Calculated properties

SrMgC2O6 in R-3, +1% biaxial strain in the (0001) plane
functional: DFT-HSE06
calculated smallest direct gap: 7.224 eV

ordered GaP0.8Sb0.2 in Imm2
functional: GFN1-xTB (tight binding)
bulk modulus: 66 GPa

Al6 Au1 Ca1 in P4/mmm
functional: DFT-HSE06
volume: 20 Å³ per atom

O8 Pb1 Rb2 Se2 in R-3m
functional: DSH
calculated smallest direct gap: 7.471 eV

ordered AlAs0.2Sb0.8 in I-4, at 1 GPa
functional: DFT-r2SCAN
lattice constant a: 9.558 Å
lattice constant c: 6.048 Å
density: 4.189 g/cm³
mean distance to the nearest neighbour: 2.562 Å
shortest distance from Sb to its first shell of neighbours: 2.651 Å
longest distance from Sb to its first shell of neighbours: 2.663 Å

Ga2 Sc1 Y1 Zn2 in P-3m1
functional: HSE03
density of states within about 0.2 eV of the Fermi level: 0.383 states/eV per atom

Al7 As1 Sb6 in R3m
functional: DFT-r2SCAN
hole mass (harmonic mean over directions): 0.223 m_e

C3 Hf2 Mo2 N1 in Pmmm
functional: PET-OMAD-S (machine-learned potential)
formation energy: -0.6 eV per atom